Simulation summary

According to HSE06 + SOC, holes in F6GaInSn (P3m1, No. 156) has a thermoelectric power (TEP) at 600 K with doping of 1e+18 per cubic centimetre of 793 uV/K, a thermoelectric power (TEP) at 600 K with doping of 1e+19 per cubic centimetre of 595 uV/K, a thermoelectric power (TEP) at 600 K with doping of 1e+20 per cubic centimetre of 397 uV/K and a thermoelectric power (TEP) at 600 K with doping of 1e+21 per cubic centimetre of 199 uV/K.